Within revTPSS, rhombohedral Al$_4$HfTiC$_5$ (R3m) (remark: doubtful: it includes the strain energy of another functional's geometry) is found to have an E$_f$ of -0.48 eV/atom.

monoclinic calcium carbide-II was studied in PET-MAD-S 1.6 (machine-learned potential), where its E$_f$ equals -0.20 eV/atom. In experiments on CaC2 (α), the formation enthalpy is -62.8 kJ/mol (298 K).

orthorhombic Nb$_3$Mo$_3$PtAl (Pmm2) was studied in PET-OMat-S (machine-learned potential), where its incompressibility equals 193 GPa.

NbWS2Se2 (P-6m2) was studied in vdW-DF, where its calculated energy band gap equals 0.00 eV.

Within DFT-LDA, tetragonal CsNaMgSe$_2$ (P$\bar{4}$m2) is found to have a cell volume per atom of 30.5 Å³/atom.

trigonal Sc$_2$InN$_3$ (P$\bar{3}$m1) was studied in DFT (PBE), where its cell volume per atom equals 12.0 Å³/atom.

monoclinic SnGeSiN$_4$ (Pm) (+1% biaxial strain in the (001) plane) was studied in DFT (PBE), where its a-axis lattice constant equals 8.288 Å, its b-axis length equals 3.177 Å, its unit-cell parameter c equals 8.239 Å, its theoretical density equals 4.853 g/cm^3, its mean NN distance equals 1.830 Å and its shortest Sn nearest-neighbour distance equals 1.999 Å.

Within PBE+U, a sheet of NiO (remark: doubtful: the run may have ended in a false, metastable or unconverged electronic or spin state) is found to have an average DOS within approximately ±0.2 eV of the Fermi level of 0.473 states/eV per atom, a spin polarization around the Fermi energy of -45.46 % and a largest on-site spin moment of 1.117 Bohr magnetons.

Within HSE06@PBE, tetragonal Ga$_2$AlP$_3$ (I$\bar{4}$m2) is found to have a calculated energy band gap of 2.26 eV.

Within DFT (PBE), orthorhombic ordered Sr$_{0.5}$Ca$_{0.5}$HfO$_3$ (Amm2) is found to have an E$_f$ of -3.35 eV/atom.

Within hybrid DFT (HSE06), a two-dimensional structure of germanium selenide (GeSe) (+1.5% uniaxial strain along a shortest lattice vector) is found to have an E$_{vac}$ − E$_{VBM}$ of 4.54 eV.

orthorhombic Ag$_5$In$_3$Sb$_4$ (Pmm2) (+1.8% shear strain between [001] and [010]) was studied in vdW-DF (remark: doubtful), where its average DOS within approximately ±0.4 eV of the Fermi level equals 0.370 states/eV per atom.